compound, space group, theory, formation energy from the elements [eV/atom]
AuAl2S3I, Cm, HSE06 hybrid DFT, -0.84